| compound | symmetry | case | functional | remark | result |
|---|---|---|---|---|---|
| bond cleavage in gaseous SiHClI2⁻ yielding SiHClI⁻ and a neutral I atom | - | - | ωB97M-V//ωB97X-D3(BJ) | not checked against measurements | dissociation energy at 0 K 1.63 eV |
| decomposition of surface-bound MoO2I2 to surface-bound MoO2I and I on Mo(110) with 8.9 coadsorbed C atoms per nm² | - | periodic surface cell of 1.12 square nanometres | rev-vdW-DF2 | this method missed its lab check on clean surfaces' barriers; the surface itself rearranges; the layer rearranges into a higher form than its reference, and a lower one may exist; the layer has a lower arrangement that the search missed; may include a further rebuilding of the surface; the products may have a lower form, or attract | reverse activation energy relative to the separately adsorbed products 0.19 eV |
| N2O adsorbed on silicon (100)-(2×1) terminated with one F per dimer atom | - | non-dissociative adsorption, θ = 0.85 nm⁻² | RPBE-D3//r2SCAN+rVV10 | not checked against measurements; at best metastable, as a reacted form is lower in r2SCAN+rVV10 | E_ads (negative for stable adsorption) -0.23 eV |
| amorphous InGaZnO4 generated with a cooling rate of 3 K/ps | - | Zn atom (bonded to 5 O; 3.52 Å from the defect) at interstitial H (charge -1; as a hydroxyl; nearest metals Ga at 2.4 Å, Ga at 2.5 Å, Zn at 2.5 Å, Ga at 2.6 Å and In at 2.7 Å) | DFT (r2SCAN) | such values missed their lab check; a learned potential made the glass; metals trap two of the electrons, and in HSE06 such forms are almost never as stable as charge +1; includes a lasting rearrangement of the glass; the sign means little, as η is near 1 | ⁶⁷Zn NMR quadrupolar coupling parameter C_Q 20.4 MHz; η_Q 0.93 |
| clean (0001) surface of Ru | - | reaction AlMe2* → AlMe* + Me* (further dissociation; following AlMe3 → AlMe2* + Me*; the grafted Al is bonded to three Ru of the surface), 1.01 nm² simulation cell | rev-vdW-DF2//r2SCAN+rVV10 | not checked against measurements; a ligand had already left the adsorbed group, unlike in the equation; other bonds change too; the starting fragment isn't quite the equation's; the surface rearranged as it relaxed | ΔE_rxn 0.51 eV |
| interstitial Ir solute atom in hydrogenated amorphous silicon carbonitride SiCN:H (39% H) | - | total charge +1, sample mean over the set of cells | DFT (r2SCAN) | the glass is a bond-switching model | Bader charge of Ir in the initial-state minimum before the hop -0.51 e; total spin moment at the initial state (IS) of the hop 0 Bohr magnetons; distance between Ir and the closest neighboring atom in the initial configuration for migration 1.60 Å; distortion energy of the amorphous matrix in the initial state of migration 6.00 eV |
| bixbyite Sc2O3 | - | Cu at an interstitial site (Cu_{i}) | DD-RSH-CAM | a lower state may be missing; this method missed its lab check on levels | zero-phonon line for electron capture in charge state +2 3.83 eV; d_FC (electron capture, initial charge state +2) 1.48 eV; average phonon energy for electron capture in charge state +2 70 meV; lower bound on the Huang–Rhys factor S for electron capture in charge state +2 21.1; classical barrier height E_b for radiationless electron capture at defect charge +2 0.94 eV; emission peak energy for radiative electron capture in charge state +2 2.35 eV |
| α-quartz SiO2 | #154 | Cr at an interstitial site (Cr_{i}), chemical potentials referenced to the elemental phases | r2SCAN with HSE06 band edges | a lower state may be missing; not checked against measurements | energy of defect formation with the Fermi level at the gap centre 2.42 eV; lowest-formation-energy charge state at midgap 1 e |
| hydroxylated m-HfO2(-111) with terminal and bridging OH coverages of 2.3 and 2.3 nm⁻² | - | C atom (bonded to 2 H, C and S) of intact adsorbed BuSH, areal coverage of 0.76 per square nanometer | PBEsol ΔSCF on r2SCAN+rVV10 geometries | not checked against measurements | core-level C 1s binding-energy shift (relative to C bonded to 2 H, C and S in gaseous BuSH) -0.85 eV |
| hexafluoroacetylacetone (enol) adsorbed on W(110), with half a layer of O in threefold hollows (2×1) | - | non-dissociative adsorption, θ = 0.88 nm⁻² | rev-vdW-DF2 | not checked against measurements | E_ads (negative for stable adsorption) -1.16 eV |
| polar orthorhombic (Pca21) Hf0.5Zr0.5O2 with Ga on 6.25% of the cation sites and compensating vacancies on 1.56% of the O sites | - | ε = 0% (biaxial), (001) film, Hf15Zr15Ga2O63 SQS supercell, uniform P reversal, spacer and polar layers trading places | r2SCAN+rVV10 | - | saddle-point volume per cation site 33.38 Å³; calculated VBM–CBM gap (at the transition state) 4.1 eV |
| gas-phase electron-impact dissociative ionization Fe(C2H4)(CO)4 + e⁻ → C2H4⁺ + Fe(CO)4 + 2e⁻ | - | - | B2GP-PLYP-D3(BJ)//ωB97X-D3(BJ) | not checked against measurements; the double hybrid and the other functionals disagree; a ground state's spin is unsure; spin-contaminated | thermochemical threshold at 0 K 12.87 eV |
| amorphous Al2O3 with 7.2 OH per nm² | - | reaction O-H* + MoO2Cl2 → O-MoO2Cl* + HCl at a full inhibitor layer of ethanol (bound by EtOH + OH* → C2H5O* + H2O; 5.4 per nm²), 1.11 nm² cell, gas at 10 Pa | transition-state theory on rev-vdW-DF2//r2SCAN+rVV10 | not checked against measurements; one patch of a glass that a learned potential made; the slab has a lower form; with estimated vibrations | log10 k_fwd (k_fwd in s⁻¹, adsorbed reactant) at 400 °C 8.7 |
| F-terminated m-ZrO2(-111) (18.0 F nm⁻²) | - | reaction Zr* + 4 F* + 3 CH3OH(g) → Zr vacancy + ZrF(OCH3)3(g) + 3 HF(g) at a top Zr atom (originally bonded to already come out onto the surface, 6.4 Å from its site, and has 6 F), rebuilt surface, 1.33 nm² simulation cell | HSE06-D3(BJ)//r2SCAN+rVV10 | r2SCAN+rVV10 missed its lab check on which materials etch; the surface has many rebuilt forms, and lower ones may exist; the surface is metastable, as it has a lower form | overall reaction energy per removed atom 3.66 eV |
| β-Si3N4(0001) with surface group densities of 6.0 nm⁻² (OH) and 6.0 nm⁻² (NH) | - | full inhibitor layer of butanal (bound by butanal + H* → C4H9O*), A = 1.50 nm², θ = 6.0 molecules nm⁻² | r2SCAN+rVV10 | one edge is a state of the slab's back; the slab has a lower form; this layer may not form | energy of the highest occupied electronic state of the slab with respect to the vacuum level -5.23 eV; lowest unoccupied eigenvalue of the slab, aligned to the vacuum level -0.57 eV |
| two-atom system of uncharged Sn and Te in free space | - | collision treated classically, repulsive wall only, lowest state found, as a function of relative translational energy | scalar-relativistic MP2 | not checked against measurements | diffusion cross-section Q⁽¹⁾ at E = 100 eV 5.61 Å²; diffusion cross-section Q⁽¹⁾ at E = 300 eV 3.67 Å² |
| SrIn4 | #139 | structure optimized with r2SCAN | r2SCAN with spin–orbit coupling + Boltzmann transport with a constant mean free path | the same calculation in r2SCAN missed its lab check; so anisotropic that a polycrystal's value can lie far from the mean | initial slope dρ_H/dB of the ordinary Hall resistivity for B ∥ a at 295 K (negative if electron-like) 7.74 ×10⁻¹⁰ m³/C; low-field ordinary Hall coefficient R_H at 295 K for B ∥ c 16.9 ×10⁻¹⁰ m³/C; orientation-averaged normal Hall coefficient at 295 K (low field, negative for n-type conduction) 10.8 ×10⁻¹⁰ m³/C |
| amorphous phase of In-Ga-Zn-O with 5:1:3 cation stoichiometry | - | O atom (bonded to 1 In, 1 Ga and 1 Zn; 3.18 Å from the defect) at interstitial H (charge +1; as a hydroxyl; nearest metals Zn at 2.3 Å, In at 2.6 Å, In at 2.7 Å, In at 2.7 Å and Zn at 3.0 Å) | HSE06 on r2SCAN geometries | such values missed their lab check; a learned potential made the glass | oxygen-17 quadrupolar coupling C_Q 5.78 MHz |
| loss of one O atom from adsorbed CHCO to the Ir(111) surface, leaving CHC* and O* | - | - | rev-vdW-DF2 | this method missed its lab check | forward barrier E_a,fwd, referenced to the adsorbed reactant 1.98 eV |
| the product complex of the gas-phase protolysis Ti(N(CH3)2)4 + CH3OH → Ti(N(CH3)2)3(CH3O) + HN(CH3)2 | - | singlet | r2SCAN-D4//ωB97X-D3(BJ) | not checked against measurements | ΔH_298 with respect to the isolated reactants -100.7 kJ mol⁻¹ |
| P solute at the Rh Σ5(210)[001] STGB (fcc) | - | 1.24 solute atoms/nm² | RPBE | the same calculation in r2SCAN missed its lab check | min. E_seg, E(most stable segregation site) − E(most stable site in bulk Rh) -1.84 eV |
| wurtzite AlN | - | O at an interstitial site (O_{i}), charge -1, spin 1/2, about Cs symmetry, nucleus: Al with 5 N at 1.92 to 2.05 Å, 2.05 Å from the atom with the most spin | PBEsol on HSE06 geometries | this charge is never the stable one; the isotropic part lacks core polarization | isotropic ²⁷Al HFCC -5.66 MHz; ²⁷Al dipolar hyperfine coupling b (A_∥ = a_iso + 2b) 4.63 MHz |
| loss of one O atom from adsorbed CF3C(O)2CHC(O)O to the Cu(111) surface, leaving CF3C(O)2CHCO* and O* | - | - | harmonic transition-state theory on rev-vdW-DF2 | this method missed its lab check on barriers | 200 °C forward rate constant, log10(k/s⁻¹) 5.7; 300 °C forward rate constant, log10(k/s⁻¹) 7.1; 400 °C forward rate constant, log10(k/s⁻¹) 8.1; lg(k_rev/s⁻¹) at 300 °C, site-normalised, unit coverages 9.1 |
| the aqueous cleavage of the Si-N bond of Si(NH2)3-NHSi(NH2)3 (a cluster model of silicon nitride) by HF | - | 3 further explicit waters, etchant at 1 mol/L, associative path | ωB97M-V/SMD//B3LYP-D4 | this method missed its lab check | free energy of the pre-reaction complex with respect to the isolated reactants at 25 °C -13.0 kJ mol⁻¹; Gibbs free energy change at 25 °C from the separated reactants to transition state 1 (Si-F bond-forming step) 16.9 kJ mol⁻¹; free-energy difference at 25 °C (first intermediate, an adduct, minus separated reactants) -46.1 kJ mol⁻¹; free energy of intermediate 2 (an adduct) with respect to the isolated reactants at 25 °C -3.6 kJ mol⁻¹; ΔG‡ for H transfer via TS3 measured from the separated reactants at 25 °C 7.3 kJ mol⁻¹; relative free energy ΔG of the adduct INT3 at 25 °C with the separated reactants as reference -24.3 kJ mol⁻¹ |